DFT results

EAM (force field) gives Ni$_{13}$Ti$_3$ (P$\bar{6}$m2) (remark: without LO-TO splitting) a highest optical phonon frequency at Γ of 360 cm⁻¹.

PET-OMAD-S (machine-learned potential) predicts that N$_5$O$_2$Ta$_2$Y$_3$ (I4/mmm) (at 5 GPa) has a cell volume per atom of 12.8 Å3/atom.